formula  symmetry  theory  modulus of rigidity (G) [GPa]  Young's modulus of elasticity [GPa]  measured
Rh3Zn5  No. 65  r²SCAN  46  127  -
ZnCoFe4O8  R3m  r2SCAN+U  73  193  Co0.5Zn0.5Fe2O4 (alloy, Fd-3m): Young's modulus 164 GPa (polycrystal, sintered, measured density 5.19 g/cm3)
BaCaSi  No. 62  r²SCAN  20  51  -
CoTi5Se10  No. 2  r²SCAN  37  88  -
CuGaSnSe4  No. 82  r2SCAN+rVV10  24  61  -
MgHg2Cd2Te5  I-4m2  r2SCAN+rVV10  13  36  -
lithium strontium phosphate  No. 169  r²SCAN  43  108  -
monoclinic Sr2MnMoO6  -  r2SCAN+U  63  164  -
Pb3SnTe4  No. 166  r2SCAN+rVV10  28.4  70  -
Hg3Al2Se6  No. 146  r²SCAN  15  39  -
Tc3Co  No. 194  GGA-PBEsol  164  420  -
Sn3Te2S  No. 164  r2SCAN+rVV10  31  78  -
Th2NiP2  P63/mmc  r²SCAN  70  178  -
BaCoSi2  Pmmn  r²SCAN  33  87  -
Ag3HfTe4  No. 215  r2SCAN+rVV10  4  12  -
ZnBeSe2  No. 122  r²SCAN  41  104  -
calcite-type scandium borate  -  r2SCAN+rVV10  86.9  225  -
Ca2Sn3O8  No. 12  r²SCAN  51  135  -
CrB-type vanadium monoboride  No. 63  r²SCAN  247  577  -
Mg2GaSbN4  Pc  r²SCAN  75  192  -
V2NH  No. 166  r²SCAN  141  360  -
YPaC2  No. 166  r²SCAN  92  231  -
Sr2ScF7  P21/c  r2SCAN+rVV10  40  102  -
β-AgVO3  Cm  r²SCAN  18  50  -